Simulation summary

compound  symmetry  functional  remark  heat of formation [eV/atom]
Be₂LiKP₂  P3̄m1  LDA  doubtful: it includes the strain energy of another functional's geometry  -0.5
CoNi2Ga  P4/mmm  HSE06  doubtful  -0.3
In₄AuNi  P4/mmm  PBEsol  -  -0.2
Mg3GeN  Pm-3m  WC  -  -0.6
ReWS₃Se  P3m1  HSE06+D3(BJ)  -  -0.6
WSnS2Se2  P-3m1  BEEF-vdW  -  -0.3
InGa₄PBi₄  R3m  HSE06  -  0.0
Mg₄SSeTe₂  R3m  LDA  doubtful: it includes the strain energy of another functional's geometry  -1.1
AgZnGaSe3  Cm  r2SCAN  -  -0.6
TaVIr6Al4  I4/mmm  AM05  -  -0.8
GaAl₂NiSr₂  P6̄m2  PBEsol  -  -0.2
Al2B3N4Sb  Imm2  HSE06  doubtful: it includes the strain energy of another functional's geometry  -0.4
MgCdSSe  Pmn2₁  r2SCAN+D3(BJ)  doubtful: it includes the strain energy of another functional's geometry  -1.2
ZnAl2HfO6  R3  MACE-MPA-0 (machine-learned potential)  -  -2.9
Cu₂AgNi₂Pd  Cmmm  HSE06  doubtful  0.2
ordered WSe₁.₅Te₀.₅  Imm2  SCAN  doubtful: it includes the strain energy of another functional's geometry  -0.4
Be₂HgS₂Se  R3m  r2SCAN  -  -0.7
BeCd₃N₂O  P4/mmm  SevenNet-0 (machine-learned potential)  -  -0.2
CuTaSi₂  P4/nmm  r2SCAN+SOC  -  -0.4
Cd₂Cs₃Cl₇  I4/mmm  PBEsol  -  -1.6
GaIn₂Ru₆Nb₃  Immm  optPBE-vdW  -  -0.3
In₂Al₂PAsSb₂  Cm  PBEsol+D3(BJ)  doubtful: it includes the strain energy of another functional's geometry  -0.1
Fe3Ir4Ga  P4/mmm  HSE06  -  -0.5
RuMoTi₂  Fm3̄m  r2SCAN  -  -0.4